According to r2SCAN meta-GGA, an O atom (bonded to 2 In, 1 Ga and 1 Zn; 2.55 Å from the defect) at an O vacancy holding two H (charge 0; as two H on metals; the missing O was bonded to 3 In and 1 Zn; nearest metals Zn at 1.9 Å, In at 2.2 Å, In at 2.2 Å, In at 2.3 Å and Ga at 3.1 Å) in a-InGaZnO₄ cooled at a rate of 3 × 10¹² K/s (remark: not checked against measurements; a learned potential made the glass; with the core hole its sign may differ) has an initial-state ΔBE(O 1s) vs. the O mean in the defect-free film of -0.38 eV and an initial-state O 1s core-level binding energy shift relative to the same atom in the defect-free structure of -0.04 eV.
At the r2SCAN meta-GGA level, an O atom (bonded to 2 In and 2 Zn; 3.74 Å from the defect) at interstitial H (charge +1; as a hydroxyl; nearest metals Ga at 2.5 Å, Zn at 2.5 Å, Zn at 2.6 Å, Zn at 2.7 Å and In at 2.8 Å) in amorphous mixed oxide of indium, gallium and zinc in the atomic proportions 1:1:4 (remark: not checked against measurements; a learned potential made the glass; without the cell's charged background, about 0.2 eV higher per unit of positive charge; with the core hole its sign may differ) shows an initial-state ΔBE(O 1s) vs. the O mean in the defect-free film of 0.44 eV and an initial-state O 1s core-level binding energy shift relative to the same atom in the defect-free structure of 0.35 eV.
According to r2SCAN meta-GGA, an O atom (bonded to 3 In and 1 Zn; 3.31 Å from the defect) at an O vacancy holding one H (charge +1; as H on metal; the missing O was bonded to 2 In and 1 Ga; nearest metals Ga at 2.0 Å, In at 2.4 Å, In at 2.7 Å, In at 3.1 Å and In at 3.3 Å) in amorphous In-Ga-Zn oxide (In:Ga:Zn = 10:1:1) (remark: not checked against measurements; a learned potential made the glass; without the cell's charged background, about 0.2 eV higher per unit of positive charge; with the core hole its sign may differ) has an initial-state ΔBE(O 1s) vs. the O mean in the defect-free film of 0.54 eV and an initial-state O 1s core-level binding energy shift relative to the same atom in the defect-free structure of 0.18 eV.
According to r2SCAN meta-GGA, an O atom (bonded to 2 In and 1 Ga; 1.91 Å from the defect) at interstitial H (charge +1; as a hydroxyl; nearest metals In at 2.6 Å, Ga at 2.6 Å, In at 2.7 Å, Ga at 2.7 Å and Ga at 3.0 Å) in amorphous mixed oxide of indium, gallium and zinc in the atomic proportions 2:2:1 (remark: not checked against measurements; a learned potential made the glass; without the cell's charged background, about 0.2 eV higher per unit of positive charge; with the core hole its sign may differ) has an initial-state ΔBE(O 1s) vs. the O mean in the defect-free film of 0.27 eV and an initial-state O 1s core-level binding energy shift relative to the same atom in the defect-free structure of 0.50 eV.
According to r2SCAN meta-GGA, an O atom (bonded to 3 In; 3.80 Å from the defect) at an O vacancy holding one H (charge -1; as H on metal; the missing O was bonded to 2 In and 1 Zn; nearest metals In at 1.6 Å, In at 1.8 Å, Zn at 2.3 Å, In at 3.2 Å and In at 3.3 Å) in a-In-Zn-O (cation ratio In:Zn = 1:1) (remark: not checked against measurements; a learned potential made the glass; the structure isn't a minimum in HSE06; it may ionize in a larger cell; metals trap two of the electrons, and in HSE06 such forms are almost never as stable as charge +1; without the cell's charged background, about 0.2 eV higher per unit of positive charge; with the core hole its sign may differ) has an initial-state ΔBE(O 1s) vs. the O mean in the defect-free film of -0.33 eV and an initial-state O 1s core-level binding energy shift relative to the same atom in the defect-free structure of -0.14 eV.
According to r2SCAN meta-GGA, an O atom (bonded to 3 Ga; 2.55 Å from the defect) at interstitial H (charge -1; as a hydroxyl; nearest metals Ga at 2.3 Å, Ga at 2.4 Å, In at 2.6 Å, Ga at 2.8 Å and Ga at 3.0 Å) in a-In-Ga-O (cation ratio In:Ga = 1:5) (remark: not checked against measurements; a learned potential made the glass; metals trap two of the electrons, and in HSE06 such forms are almost never as stable as charge +1; without the cell's charged background, about 0.2 eV higher per unit of positive charge; with the core hole its sign may differ) has an initial-state ΔBE(O 1s) vs. the O mean in the defect-free film of -0.77 eV and an initial-state O 1s core-level binding energy shift relative to the same atom in the defect-free structure of -0.07 eV.
According to r2SCAN meta-GGA, an O atom (bonded to 3 In and 1 Ga; 3.02 Å from the defect) at interstitial H (charge -1; as H on metal; nearest metals In at 1.8 Å, In at 2.0 Å, Ga at 2.1 Å, In at 2.6 Å and In at 3.5 Å) in amorphous mixed oxide of indium, gallium and zinc in the atomic proportions 4:2:3 (remark: not checked against measurements; a learned potential made the glass; usually not the lowest form at this charge; without the cell's charged background, about 0.2 eV higher per unit of positive charge; with the core hole its sign may differ) has an initial-state ΔBE(O 1s) vs. the O mean in the defect-free film of 0.26 eV and an initial-state O 1s core-level binding energy shift relative to the same atom in the defect-free structure of -0.16 eV.
According to r2SCAN meta-GGA, an O atom (bonded to 1 Ga and 2 Zn; 3.89 Å from the defect) at an O vacancy holding one H (charge +1; as H on metal; the missing O was bonded to 2 Ga and 1 Zn; nearest metals Ga at 1.7 Å, Zn at 2.9 Å, Ga at 3.0 Å, Zn at 3.4 Å and Zn at 3.4 Å) in a-Ga-Zn-O (cation ratio Ga:Zn = 1:2) (remark: not checked against measurements; a learned potential made the glass; without the cell's charged background, about 0.2 eV higher per unit of positive charge; with the core hole its sign may differ) has an initial-state ΔBE(O 1s) vs. the O mean in the defect-free film of -0.07 eV and an initial-state O 1s core-level binding energy shift relative to the same atom in the defect-free structure of -0.07 eV.